ScCuPb (P-62m, hexagonal), -1.6% isotropic strain within the (10-10) plane; TASK; theoretical energy band gap 0.0 eV
CaSnO2 (Pmmn); DFT-HSE06; theoretical smallest valence-to-conduction band gap at the same k-point 1.311 eV; median photon energy hν for optical transitions 3.140 eV
Nb8Ni3Au (C2/m, monoclinic); AM05; density of states within about 0.4 eV of the Fermi energy 0.811 states/eV per atom
ordered Cd0.5Hg0.5Te (P4/mmm, tetragonal); DFT (LDA); density of states within about 0.2 eV of the Fermi energy 0.451 states/eV per atom; average band velocity magnitude at E_F 7.511 10⁵ m/s; G_Hill 26.43 GPa; modulus of elasticity (Hill average) 70.03 GPa; second-order elastic constant C11 102.0 GPa; second-order elastic constant C12 64.22 GPa
ZnSiO3 (Ibam, orthorhombic), -2% uniaxial strain parallel to [001]; DFT-r2SCAN; cell length a 9.390 Å; cell parameter along the b axis 11.06 Å; unit cell dimension c 5.366 Å; mass density 3.374 g/cm3; mean NN distance 1.680 Å; minimum distance from Si to its nearest neighbors 1.617 Å [measured: unstrained ZnSiO3 (ilmenite, R-3): density 5.253 g/cm³ (X-ray density, powder X-ray diffraction)]
AuS2Cl (C2221, orthorhombic), -1% uniaxial strain parallel to [100]; PBEsol+D3; electron band mass 0.42 m_e
HfMo6P4 (P-6m2, hexagonal); DFT-PBEsol; lowest zone-centre optic mode frequency (negative when imaginary) 52.51 cm-1
CrFe4Rh (F-43m, cubic), +2.25% isotropic strain within the (001) plane; DFT-r2SCAN; density of states within about 0.2 eV of the Fermi energy 0.967 states/eV per atom; spin polarisation near the Fermi level 59.90 %; largest local spin magnetic moment μ_spin 3.241 μ_B
HfFe4Zn2Ge (P4/mmm, tetragonal); DFT-PBEsol (remark: doubtful: it relaxed to a cell whose proportions differ from the given one's by over 8%; without LO-TO splitting); ω_max(Γ) 298 cm-1
Co3Si (Pm-3m, cubic), magnetic moments reversed on every other (111) plane; DFT-HSE06; net magnetic moment μ 0.0 μB per atom
Ti4Ru2CoCu (Amm2, orthorhombic); PBEsol+DMFT; max. long-lived d moment (PM state) 0.327 μ_B; maximum short-time (τ = 0) d-shell moment 1.604 μ_B; ratio of the quasiparticle effective mass to the band mass 1.278
Li3AcAs2 (P-3m1, trigonal); DFT-PBEsol; m_h* (harmonic average over directions) 0.348 m_e; G_Hill 38.77 GPa; modulus of elasticity (Hill average) 92.84 GPa; second-order elastic constant C11 108.6 GPa; second-order elastic constant C12 18.09 GPa
Ba2IrPtS6 (Fm-3m); DFT (LDA) (remark: doubtful: it includes the strain energy of another functional's geometry); formation energy -0.8 eV atom⁻¹
BaSbO3 (Pm-3m), at 2 GPa; vdW-DF2; bulk modulus B_0 120 GPa
Li7Al (P-1); DFT-r2SCAN; density of states within about 0.2 eV of the Fermi energy 0.362 states/eV per atom
Ca2TaO3 (Immm), at 16 GPa; DFT-r2SCAN; V/N 11 Å3/atom